low-density a-InGaZnO$_4$ (ρ = 5.53 g/cm³), O atom (neighbours Ga at 2.10 Å (which has 4 O), In at 2.13 Å (5 O), In at 2.13 Å (6 O), In at 2.19 Å (6 O); 3.84 Å from the defect) at interstitial H (charge -1; as H on metal; nearest metals Ga at 1.7 Å, Zn at 1.8 Å, Zn at 2.1 Å, Zn at 3.3 Å and Ga at 3.7 Å) by LAK on r2SCAN geometries (remark: such values missed their lab check; a learned potential made the glass; usually not the lowest form at this charge; includes a lasting rearrangement of the glass) => NQCC C_Q for ¹⁷O -1.80 MHz, electric field gradient asymmetry parameter 0.45
amorphous indium gallium zinc oxide with an atomic ratio of In:Ga:Zn = 2:2:1, O atom (bonded to 1 In, 1 Ga and 2 Zn at 1.91 to 2.29 Å), non-defective cell, melt-quench realization 4 by r²SCAN (remark: such values missed their lab check; a learned potential made the glass) => NQCC C_Q for ¹⁷O -3.51 MHz, electric field gradient asymmetry parameter 0.18
amorphous In-Zn oxide (In:Zn = 1:5), O atom (bonded to 1 In and 3 Zn; 3.42 Å from the defect) at interstitial H (charge +1; as a hydroxyl; nearest metals Zn at 2.4 Å, Zn at 2.4 Å, Zn at 2.6 Å, Zn at 2.7 Å and Zn at 2.7 Å) by r²SCAN (remark: such values missed their lab check; a learned potential made the glass) => NQCC C_Q for ¹⁷O -1.54 MHz, electric field gradient asymmetry parameter 0.88
amorphous In-Ga-Zn oxide (In:Ga:Zn = 1:1:2), O atom (bonded to 1 In and 3 Zn; 3.86 Å from the defect) at interstitial H (charge +1; as a hydroxyl; nearest metals Ga at 2.4 Å, Zn at 2.5 Å, Zn at 2.6 Å, Zn at 2.8 Å and Ga at 2.9 Å) by HSE06 on r2SCAN geometries (remark: such values missed their lab check; a learned potential made the glass) => NQCC C_Q for ¹⁷O -0.85 MHz
gallium zinc oxide (amorphous, 1 Ga per 1 Zn), O atom (bonded to 2 Ga and 1 Zn; 3.41 Å from the defect) at interstitial H (charge -1; as H on metal; nearest metals Zn at 1.6 Å, Ga at 2.6 Å, Zn at 2.6 Å, Zn at 3.0 Å and Ga at 3.1 Å) by HSE06 on r2SCAN geometries (remark: such values missed their lab check; a learned potential made the glass; usually not the lowest form at this charge; the sign means little, as η is near 1) => NQCC C_Q for ¹⁷O -5.04 MHz
amorphous In-Ga oxide (In:Ga = 3:1), O atom (bonded to 4 In; 3.10 Å from the defect) at interstitial H (charge -1; as H on metal; nearest metals Ga at 1.5 Å, Ga at 3.0 Å, In at 3.0 Å, Ga at 3.1 Å and Ga at 3.2 Å) by HSE06 on r2SCAN geometries (remark: such values missed their lab check; a learned potential made the glass; usually not the lowest form at this charge) => NQCC C_Q for ¹⁷O 4.22 MHz
amorphous indium gallium zinc oxide with an atomic ratio of In:Ga:Zn = 5:1:6, O atom (bonded to 1 In, 1 Ga and 1 Zn; 2.60 Å from the defect) at interstitial H (charge -1; as a hydroxyl; nearest metals Zn at 2.4 Å, Ga at 2.5 Å, Zn at 2.6 Å, In at 2.8 Å and In at 3.0 Å) by HSE06 on r2SCAN geometries (remark: such values missed their lab check; a learned potential made the glass; it may ionize in a larger cell; metals trap two of the electrons, and in HSE06 such forms are almost never as stable as charge +1) => NQCC C_Q for ¹⁷O 3.64 MHz
amorphous Ga-Zn oxide (Ga:Zn = 1:2), O atom (bonded to 1 Ga and 3 Zn; 2.61 Å from the defect) at an O vacancy holding one H (charge -1; as H on metal; the missing O was bonded to 2 Ga and 1 Zn; nearest metals Zn at 1.6 Å, Ga at 1.8 Å, Zn at 3.0 Å, Ga at 3.2 Å and Zn at 3.3 Å) by r²SCAN (remark: such values missed their lab check; a learned potential made the glass; metals trap two of the electrons, and in HSE06 such forms are almost never as stable as charge +1) => NQCC C_Q for ¹⁷O 1.33 MHz, electric field gradient asymmetry parameter 0.56
indium zinc oxide (amorphous, 1 In per 1 Zn), O atom (bonded to 4 In; 3.66 Å from the defect) at interstitial H (charge -1; as a hydroxyl; nearest metals Zn at 2.0 Å, In at 2.4 Å, In at 2.7 Å, In at 2.7 Å and In at 3.0 Å) by r²SCAN (remark: such values missed their lab check; a learned potential made the glass; metals trap two of the electrons, and in HSE06 such forms are almost never as stable as charge +1) => NQCC C_Q for ¹⁷O 2.44 MHz, electric field gradient asymmetry parameter 0.57
amorphous indium gallium zinc oxide with an atomic ratio of In:Ga:Zn = 10:1:1, O atom (bonded to 2 In and 1 Ga; to 3 In and 1 Ga without the defect; 3.74 Å from the defect) at interstitial H (charge -1; as H on metal; nearest metals In at 1.8 Å, In at 2.7 Å, In at 2.7 Å, In at 3.1 Å and In at 3.1 Å) by HSE06 on r2SCAN geometries (remark: such values missed their lab check; a learned potential made the glass; usually not the lowest form at this charge) => NQCC C_Q for ¹⁷O 4.38 MHz
amorphous In-Ga-Zn oxide (In:Ga:Zn = 2:1:1), O atom (bonded to 4 In; 3.71 Å from the defect) at interstitial H (charge +1; as a hydroxyl; nearest metals In at 2.6 Å, In at 2.8 Å, In at 2.8 Å, In at 3.0 Å and Ga at 3.1 Å) by HSE06 on r2SCAN geometries (remark: such values missed their lab check; a learned potential made the glass) => NQCC C_Q for ¹⁷O 3.61 MHz
amorphous indium gallium zinc oxide with an atomic ratio of In:Ga:Zn = 4:2:3, O atom (bonded to 2 In, 1 Ga and 1 Zn; 2.77 Å from the defect) at an O vacancy holding one H (charge +1; as H on metal; the missing O was bonded to 2 In and 2 Zn; nearest metals In at 2.0 Å, Zn at 2.2 Å, In at 2.3 Å, Zn at 2.6 Å and In at 3.4 Å) by HSE06 on r2SCAN geometries (remark: such values missed their lab check; a learned potential made the glass) => NQCC C_Q for ¹⁷O 3.74 MHz